Simulation summary

L12 Ir3Ti [Pm-3m, No. 221] ((001) in-plane biaxial strain of +2%, no out-of-plane cell relaxation) was studied in DFT (LDA), where its lowest optical phonon at the zone centre (negative if imaginary) equals 121.1 cm⁻¹. MgSe2Te2Zn3 [P3m1, No. 156] (-1.2% biaxial strain parallel to (0001)) was studied in DFT-PBEsol, where its lowest optical phonon at the zone centre (negative if imaginary) equals 27.14 cm⁻¹. Within PET-OMat-S (machine-learned potential), Co4NbSc [F-43m, No. 216] is found to have a lowest optical phonon at the zone centre (negative if imaginary) of 108.1 cm⁻¹. Within DFT-HSE06, Au3Ru [Cmmm, No. 65] is found to have a lowest optical phonon at the zone centre (negative if imaginary) of 42.46 cm⁻¹. Within DFT-PBEsol, BiLi2Rb [R-3m, No. 166] is found to have a lowest optical phonon at the zone centre (negative if imaginary) of 40.14 cm⁻¹. TiCoSi [P-62m] was studied in DFT-PBEsol, where its lowest optical phonon at the zone centre (negative if imaginary) equals 98.15 cm⁻¹. AlCa2SiZn2 [P-6m2, No. 187] was studied in PET-OMAD-S (machine-learned potential), where its lowest optical phonon at the zone centre (negative if imaginary) equals 33.62 cm⁻¹. CsBr2 [C2/m] (on the lattice of FrBr2) was studied in DFT-r2SCAN, where its lowest optical phonon at the zone centre (negative if imaginary) equals 15.35 cm⁻¹.